1. Hf5 N8 Nb1 Zr2 (space group Pm, No. 6), O on the N site (site 4 of 8), 6.25% O: PBEsol electronic density of states near the Fermi level (within about 0.4 eV) 0.309 states/eV per atom
2. As2 W1 (space group C2/m, No. 12): PBE electronic density of states near the Fermi level (within about 0.4 eV) 0.424 states/eV per atom
3. C4 Ti7 W1 (space group R3m, No. 160), neutral C interstitial, 24-atom cell: optB88-vdW electronic density of states near the Fermi level (within about 0.4 eV) 0.520 states/eV per atom
4. Co1 Si1 V1 (space group Pnma, No. 62): PBE electronic density of states near the Fermi level (within about 0.4 eV) 0.802 states/eV per atom
5. TaMoN2 (space group P-3m1), neutral Mo vacancy, 36-atom cell: PBE electronic density of states near the Fermi level (within about 0.4 eV) 0.347 states/eV per atom
6. MoCr3O8 (space group Pm), N substituting for O (site 1 of 8), 6.25% N: PBE (remark: doubtful: the cells may differ in a second way, such as a distortion that only some of them made, so their differences needn't come from the stated change) electronic density of states near the Fermi level (within about 0.4 eV) 0.307 states/eV per atom, spin polarization P close to the Fermi level 78.88 %, net spin magnetisation per cell 13.02 μB, highest spin magnetic moment among all atomic sites 1.982 μB
7. Hg1 La1 (space group P4/mmm, No. 123), Cd on the Hg site, under +3% of biaxial strain in the (001) plane, 6.25% Cd: PBEsol electronic density of states near the Fermi level (within about 0.4 eV) 1.142 states/eV per atom
8. Bi1 Hf1 Pt1 (space group I4mm, No. 107), neutral Hf-on-Bi antisite defect, 27-atom cell: PBE electronic density of states near the Fermi level (within about 0.4 eV) 0.554 states/eV per atom
9. C2 N3 Ti5 (space group R-3m, No. 166), B on the C site, 16.7% B: PBE electronic density of states near the Fermi level (within about 0.4 eV) 0.317 states/eV per atom
10. TaWMoS6, neutral S vacancy (next to 1 Ta and 2 W) in a sheet, 27-atom cell: optB88-vdW electronic density of states near the Fermi level (within about 0.4 eV) 0.433 states/eV per atom
11. In2Ga2PSb3 (space group R3m), S substituting for Sb (next to 4 Ga), 8.33% S: vdW-DF-cx electronic density of states near the Fermi level (within about 0.4 eV) 0.105 states/eV per atom
12. Ni5AgIn6 (space group Pmmm): PBEsol electronic density of states near the Fermi level (within about 0.4 eV) 0.532 states/eV per atom
13. Ti3VAl2C2 (space group P3m1): PBEsol electronic density of states near the Fermi level (within about 0.4 eV) 0.448 states/eV per atom
14. PtTe2 (space group P-3m1), neutral Pt interstitial, 27-atom cell: LDA electronic density of states near the Fermi level (within about 0.4 eV) 0.436 states/eV per atom
15. A15 V3Ga: r2SCAN (remark: doubtful) electronic density of states near the Fermi level (within about 0.4 eV) 1.182 states/eV per atom, spin polarization P close to the Fermi level -22.65 %
16. Nb3 S4 (space group P6_3/m, No. 176): r2SCAN electronic density of states near the Fermi level (within about 0.4 eV) 0.423 states/eV per atom
17. L21 Co2FeSi: LDA (remark: doubtful) electronic density of states near the Fermi level (within about 0.4 eV) 0.916 states/eV per atom, spin polarization P close to the Fermi level -50.53 %
18. ordered Hf0.125Ti0.875Si (space group Pm, No. 6): r²SCAN+rVV10 electronic density of states near the Fermi level (within about 0.4 eV) 0.362 states/eV per atom
19. Au4 In2 Rb1 (space group I4/mcm, No. 140): PBEsol electronic density of states near the Fermi level (within about 0.4 eV) 0.325 states/eV per atom
20. C15 TaV2 (space group Fd-3m): PBE (remark: doubtful) electronic density of states near the Fermi level (within about 0.4 eV) 1.034 states/eV per atom
21. Mo1 Ta1 Te4 (space group P-6m2, No. 187), neutral Te interstitial, 24-atom cell: r²SCAN+rVV10 electronic density of states near the Fermi level (within about 0.4 eV) 0.263 states/eV per atom
22. S2 Se2 Ta1 W1 (space group P3m1, No. 156), neutral Ta vacancy, 24-atom cell: rVV10 electronic density of states near the Fermi level (within about 0.4 eV) 0.284 states/eV per atom
23. Co1 Fe3 (space group P4/mmm, No. 123): LDA (VWN) electronic density of states near the Fermi level (within about 0.4 eV) 0.851 states/eV per atom, spin polarization P close to the Fermi level 1.97 %, highest spin magnetic moment among all atomic sites 2.498 μB
24. Co1 Ni2 Si6 (space group C2/m, No. 12), neutral Co vacancy, 36-atom cell: r2SCAN electronic density of states near the Fermi level (within about 0.4 eV) 0.228 states/eV per atom